DFT results

1. an antiparallel bilayer of WS2 on MoS2 midway between AbA BaB and AbA CbC stacking, sites lettered from the bottom, anions in capitals, strained to a common lattice: RPA@PBEsol on r²SCAN+rVV10 geometries (remark: not checked against measurements; sensitive to the layer spacing, which this method didn't relax) total energy minus that of the AbA BaB stacking sequence 18.32 meV per unit cell
2. antiparallel bilayer of MoSe2 on WSe2 midway between AbA BaB and AbA CbC stacking, bottom-up stacking notation, uppercase anions, strained into a commensurate 1×1 cell: optB86b-vdW (remark: not checked against measurements; sensitive to the choice of valence shells) total energy minus that of the AbA BaB stacking sequence 25.01 meV per unit cell, distance from the top atomic plane of the lower layer to the bottom atomic plane of the upper layer 3.329 Å
3. bilayer of MoSSe (Se-Mo-S from the bottom) on MoSe2 with its upper layer shifted 5/12 of the cell's long diagonal from AbA AcA stacking, sites lettered from the bottom, anions in capitals, strained to a common lattice, AbA BaB is at 1/3: r²SCAN+rVV10 (remark: not checked against measurements) total energy minus that of the AbA BaB stacking sequence 10.34 meV per unit cell, distance from the top atomic plane of the lower layer to the bottom atomic plane of the upper layer 3.336 Å, electrostatic potential difference (vacuum above minus vacuum below) -729.7 mV
4. bilayer of WSSe (S-W-Se from the bottom) on MoSSe (S-Mo-Se from the bottom) midway between AbA BaB and AbA CbC stacking, bottom-up stacking notation, uppercase anions, strained into a commensurate 1×1 cell: DFT (LDA) (remark: not checked against measurements) total energy minus that of the AbA BaB stacking sequence 29.40 meV per unit cell, distance from the top atomic plane of the lower layer to the bottom atomic plane of the upper layer 3.174 Å, electrostatic potential difference (vacuum above minus vacuum below) 1350.0 mV
5. bilayer of H-MoSTe (S-Mo-Te from the bottom) on WSe2 midway between AbA BaB and AbA CbC stacking, bottom-up stacking notation, uppercase anions, strained into a commensurate 1×1 cell: optB86b-vdW (remark: not checked against measurements; sensitive to the choice of valence shells) total energy minus that of the AbA BaB stacking sequence 19.20 meV per unit cell, distance from the top atomic plane of the lower layer to the bottom atomic plane of the upper layer 3.191 Å
6. an antiparallel bilayer of WS2 in AbA CbC stacking, sites lettered from the bottom, anions in capitals: rev-vdW-DF2 (remark: not checked against measurements; sensitive to the choice of valence shells) total energy minus that of the AbA BaB stacking sequence 19.07 meV per unit cell, distance from the top atomic plane of the lower layer to the bottom atomic plane of the upper layer 3.132 Å
7. an antiparallel bilayer of H-MoTe2 with its upper layer shifted 5/12 of the cell's long diagonal from AbA AcA stacking, sites lettered from the bottom, anions in capitals, AbA BaB is at 1/3: r²SCAN+rVV10 (remark: not checked against measurements) total energy minus that of the AbA BaB stacking sequence 15.32 meV per unit cell, distance from the top atomic plane of the lower layer to the bottom atomic plane of the upper layer 3.614 Å
8. bilayer of H-WSTe (S-W-Te from the bottom) on WSe2 in AbA AcA stacking, bottom-up stacking notation, uppercase anions, strained into a commensurate 1×1 cell: r²SCAN+rVV10 (remark: not checked against measurements) total energy minus that of the AbA BaB stacking sequence 73.54 meV per unit cell, distance from the top atomic plane of the lower layer to the bottom atomic plane of the upper layer 3.747 Å, electrostatic potential difference (vacuum above minus vacuum below) 1422.2 mV
9. antiparallel bilayer of H-WTe2 on H-MoTe2 with its upper layer shifted 5/6 of the cell's long diagonal from AbA AcA stacking, sites lettered from the bottom, anions in capitals, strained to a common lattice, AbA BaB is at 1/3: r²SCAN+rVV10 (remark: not checked against measurements) total energy minus that of the AbA BaB stacking sequence 68.21 meV per unit cell, distance from the top atomic plane of the lower layer to the bottom atomic plane of the upper layer 4.005 Å, electrostatic potential difference (vacuum above minus vacuum below) 24.2 mV
10. bilayer of WSSe (S-W-Se from the bottom) on WSSe (Se-W-S from the bottom) with its upper layer shifted 5/12 of the cell's long diagonal from AbA AcA stacking, sites lettered from the bottom, anions in capitals, AbA BaB is at 1/3: r²SCAN+rVV10 (remark: not checked against measurements) total energy minus that of the AbA BaB stacking sequence 9.16 meV per unit cell, distance from the top atomic plane of the lower layer to the bottom atomic plane of the upper layer 3.167 Å
11. bilayer of MoSSe (S-Mo-Se from the bottom) with its upper layer shifted 5/6 of the cell's long diagonal from AbA AcA stacking, sites lettered from the bottom, anions in capitals, AbA BaB is at 1/3: r²SCAN+rVV10 (remark: not checked against measurements) total energy minus that of the AbA BaB stacking sequence 48.20 meV per unit cell, distance from the top atomic plane of the lower layer to the bottom atomic plane of the upper layer 3.534 Å, electrostatic potential difference (vacuum above minus vacuum below) 1408.4 mV
12. bilayer of WSSe (S-W-Se from the bottom) on WSe2 with its upper layer shifted 5/12 of the cell's long diagonal from AbA AcA stacking, sites lettered from the bottom, anions in capitals, strained to a common lattice, AbA BaB is at 1/3: r²SCAN+rVV10 (remark: not checked against measurements) total energy minus that of the AbA BaB stacking sequence 10.00 meV per unit cell, distance from the top atomic plane of the lower layer to the bottom atomic plane of the upper layer 3.245 Å, electrostatic potential difference (vacuum above minus vacuum below) 647.2 mV
13. an antiparallel bilayer of WSe2 in AbA AcA stacking, sites lettered from the bottom, anions in capitals: optB86b-vdW (remark: not checked against measurements; sensitive to the choice of valence shells) total energy minus that of the AbA BaB stacking sequence 73.21 meV per unit cell, distance from the top atomic plane of the lower layer to the bottom atomic plane of the upper layer 3.769 Å